Simulation summary

With HSE06, we obtain for a slab cut parallel to the (001) plane of Ni₄ZnO₅ (around 7 Å thick, {110} surface in the parent cubic setting, substitutional Co on the outermost Ni sites) (remark: doubtful) an E_vac − E_CBM of 3.27 eV.
With HSE06, we obtain for the CsVI₃ (10-10) surface (P6₃/mmc, no. 194) (20.7-Å-thick slab) (remark: not the ground state) an E_vac − E_CBM of 1.70 eV.
With HISS, we obtain for potassium incorporated on the lithium sublattice in a sheet of Li₂PdI₆ (substitution level 1/8) an E_vac − E_CBM of 5.37 eV.
Calculations on the Sb₆S₂Te₇ (110) surface (C2/m, no. 12) (8.2-Å-thick slab) with HSE06 yield an E_vac − E_CBM of 4.27 eV.
With r²SCAN, we obtain for the (001) surface of BiGaO3 (P21/c) (15.1 Å film) an E_vac − E_CBM of 2.54 eV.
Calculations on the Lu₂S₂Te (010) surface (Immm, no. 71) (5.2-Å-thick slab) with SG4 yield an E_vac − E_CBM of 3.17 eV.
Calculations on a nanosheet of BiSeBr (P3m1, no. 156) (thickness 1 layer) with LDA (remark: doubtful) yield an E_vac − E_CBM of 4.80 eV.
With LDA, we obtain for a nanosheet of ordered HfS₀.₅Se₁.₅ (P2₁/m, no. 11) (thickness 1 layer) an E_vac − E_CBM of 5.25 eV.
Calculations on the SrZnO₂ (100) surface (Pnma, no. 62) (14.5-Å-thick slab) with r2SCAN+SOC (remark: doubtful: the cells may differ in a second way, such as a distortion that only some of them made, so their differences needn't come from the stated change) yield an E_vac − E_CBM of 3.78 eV.
With HSE06, we obtain for the CdCN₂ (10-10) surface (R-3m, no. 166) (6.1-Å-thick slab) an E_vac − E_CBM of 4.28 eV.
With N12-SX, we obtain for a slab cut parallel to the (001) plane of Tl₂ZrBr₆ (thickness: approx. 12 Å, indexing: ordered cell, substitution: I for outermost Br) an E_vac − E_CBM of 3.36 eV.
Calculations on the YF₃ (0001) surface (P-3c1, no. 165) (6.9-Å-thick slab) with HSE06 yield an E_vac − E_CBM of 1.21 eV.
With HSE06, we obtain for the ordered BaCd₀.₅Zn₀.₅OS (11-20) surface (P3m1, no. 156) (10.2-Å-thick slab) an E_vac − E_CBM of 1.76 eV.
Calculations on the (11-20) surface of GaAl3N2P2 (P3m1) (3.5 Å film) with r²SCAN yield an E_vac − E_CBM of 2.99 eV.
Calculations on the LuHOSe (100) surface (P2₁/m, no. 11) (15.2-Å-thick slab) with N12-SX yield an E_vac − E_CBM of 2.33 eV.
Calculations on the ordered Hg₀.₅Zn₀.₅Se (100) surface (Pna2₁, no. 33) (10.7-Å-thick slab) with HLE16 yield an E_vac − E_CBM of 5.41 eV.